DFT results

Calculations on a C_N-Ge_Al pair in wurtzite aluminum nitride (charge +1, spin 1/2, about Cs symmetry, nucleus: N with 4 Al at 1.86 to 1.91 Å, 3.15 Å from the atom with the most spin, mean of 2 alike) with r2SCAN on HSE06 geometries (remark: the sign means little, as η is near 1) yield a C_Q(¹⁴N) of 0.18 MHz. Calculations on a C_B-Va_B pair in h-boron nitride (P6_3/mmc) (at the measured lattice, charge -1, spin 1/2, about Cs symmetry, nucleus: N with 3 B at 1.44 to 1.50 Å, 2.47 Å from the atom with the most spin) with r2SCAN on HSE06 geometries yield a C_Q(¹⁴N) of 0.28 MHz and a local spin population from Voronoi analysis of 0.023 electrons. With r2SCAN on HSE06 geometries, we obtain for Pd_Si in beta-silicon nitride (charge 0, spin 1, about C1 symmetry, nucleus: N with 2 Si at 1.71 to 1.72 Å and 1 Pd at 1.88 Å, 1.88 Å from the atom with the most spin) (remark: the ground state is unsure) a C_Q(¹⁴N) of 2.38 MHz and a local spin population from Voronoi analysis of 0.295 electrons. With r2SCAN on HSE06 geometries, we obtain for a B_Ga-Ga_i pair in hexagonal gallium nitride (charge 0, spin 1/2, about Cs symmetry, nucleus: N with 4 Ga at 1.92 to 1.96 Å, 3.92 Å from the atom with the most spin, mean of 2 alike) a C_Q(¹⁴N) of -0.54 MHz and a local spin population from Voronoi analysis of 0.036 electrons.